Calculated properties

SrPdAl$_{5}$ (P4/mmm) / r²SCAN / wavelength at the reflectance minimum 720 nm / reflectivity at the dip 58 %
Rb3RuF6 (P-1, no. 2) / HSE06 / calculated lowest direct bandgap 2.74 eV
BaCaSiS$_{4}$ (P2$_{1}$/m) / r2SCAN+rVV10 / mean Bader basin volume V$_{Bader}$ of Ba 26.6 Å^3 / mean Bader basin volume V$_{Bader}$ of Ca 13.7 Å^3 / mean Bader basin volume V$_{Bader}$ of Si 5.3 Å^3 / mean Bader basin volume V$_{Bader}$ of S 31.4 Å^3
Y$_{2}$Ir$_{4}$CuP$_{3}$ (P-4m2) / r²SCAN (remark: metallic, and in good metals electrons carry most of the heat) / Pugh ratio (K/G) 2.81 / speed of longitudinal sound waves 5.10 km/s / shear-wave speed c$_{s}$ 2.51 km/s / average sound velocity 2.81 km/s / Debye temperature T$_{D}$ 332 K / glass limit of κ$_{lat}$ 0.89 W/m·K
double half-Heusler Ti$_{2}$Ni$_{2}$InSb / r²SCAN / elastic constant C$_{11}$ 241 GPa / elastic constant C$_{12}$ 81.1 GPa / elastic constant C$_{13}$ 82.2 GPa / elastic constant C$_{33}$ 237 GPa / elastic constant C$_{44}$ 69.1 GPa / elastic constant C$_{66}$ 69.8 GPa
LaAu2Ga (P63/mmc) / r²SCAN / mean Bader basin volume V$_{Bader}$ of La 21.4 Å^3 / mean Bader basin volume V$_{Bader}$ of Au 24.8 Å^3 / mean Bader basin volume V$_{Bader}$ of Ga 18.5 Å^3
C$_{4}$H$_{12}$BrP (P6$_{3}$mc) / r2SCAN+rVV10 / density-of-states mass of conduction electrons 0.55 m0 / effective density of states in the conduction band at 300 K 1e+19 cm⁻³ / energy separation to the next conduction band 0.58 eV / effective hole mass 21 m0 / hole DOS effective mass 26 m0 / effective density of states in the valence band at 300 K 3.3e+21 cm⁻³
SiAs (Cmc2$_{1}$) / r2SCAN+rVV10 shifted to the HSE06 gap / calculated blueshift of the absorption onset from the bandgap 0.41 eV / E$_{onset}$ (direct absorption, α = 10/μm) 2.82 eV / α$_{dir}$(589 nm) 0.28 per μm / ideal solar cell efficiency η (thickness L = 0.5 μm, direct absorption) 14.4 %
Rb2BaSnSe4 (I-42m) / r2SCAN+rVV10 / occupation n_5p per Sn atom 2.1 / occupation n_4p per Se atom 5.0 / occupied Se 4p band center relative to the valence band maximum -1.09 eV
VPtGa (Cmmm) / r²SCAN / ρ × λ (worst axis) 22.8 ×10⁻¹⁶ Ω m² / degree of spin polarization of the current -12 %
K3BiOs2O9 (P-3m1) / r²SCAN / NN Os–O separation 1.87 Å / NN Bi–O separation 2.29 Å / NN K–O separation 2.80 Å
Na3Pa3UN8 (R-3m) / r²SCAN / mean Bader basin volume V$_{Bader}$ of Na 9.4 Å^3 / mean Bader basin volume V$_{Bader}$ of Pa 17.9 Å^3 / mean Bader basin volume V$_{Bader}$ of U 15.9 Å^3 / mean Bader basin volume V$_{Bader}$ of N 18.3 Å^3
ZrTiIr$_{2}$ (P4/mmm) / r²SCAN / real part of the dielectric function at 633 nm 13 / imaginary dielectric function ε$_{2}$(633 nm) 29
La$_{3}$Pd$_{7}$Ga$_{2}$ (I4/mmm) / r²SCAN / average Bader charge of La 1.54 e / average Bader charge of Pd -0.72 e / average Bader charge of Ga 0.19 e
RbU(PO$_{4}$)$_{2}$ (P-3m1) / r2SCAN+U / local magnetic moment on U 0.89 μ_B
Ba2Pd6ZnSn (C2/m) / r²SCAN / imaginary part of the interband dielectric function at 0.5 eV 38 / imaginary part of the interband dielectric function at 0.75 eV 27 / imaginary part of the interband dielectric function at 1 eV 21 / imaginary part of the interband dielectric function at 1.25 eV 17 / imaginary part of the interband dielectric function at 1.5 eV 20 / imaginary part of the interband dielectric function at 2 eV 19